compound  space group  system  functional  result
Cu (copper)  Fm-3m  Ru diffusion by exchange with a vacancy, Cu-site substitutional–vacancy pair, vacancy also on the Cu site  optB86b-vdW on r2SCAN geometries  Ru magnetic moment at the saddle point 0.0 μ_B
AlTi2C  P63/mmc  Ru interstitial migration  r²SCAN  magnetic moment of Ru in the lowest-energy state 0.0 μ_B; relaxation volume in the lowest-energy state 8.8 Å^3; shortest Ru-Al distance in the lowest-energy state 2.33 Å; shortest Ru-Ti distance in the lowest-energy state 2.60 Å